DFT results

HSE03 gives a TaNb2W3(1 1 0) slab [P4/mmm, no. 123] (9.1 Å film) a D(E) averaged from about 0.2 eV below to about 0.2 eV above EF of 0.694 states/eV per atom.